{"formula": "Ce3Si2", "sg": "P4/mbm", "xc": "DFT-r2SCAN", "volume [Å^3/atom]": 25.8}
{"formula": "ReVF6", "sg": "R-3", "xc": "r2SCAN+U+rVV10", "largest atomic magnetic moment [Bohr magnetons]": 2.20, "saturation magnetic polarisation Js [T]": 0.00, "magnetic energy difference ΔE = E_other − EFM (lowest-energy other order) [meV per magnetic atom]": -59}
{"formula": "Gd2O2Te (gadolinium oxytelluride)", "sg": "I4/mmm", "xc": "r2SCAN+rVV10", "shear modulus [GPa]": 45, "Young's modulus E [GPa]": 114}
{"formula": "Mn4NCl5", "sg": "C2/m", "xc": "r2SCAN+U+rVV10", "ΔEf [eV/atom]": -1.27}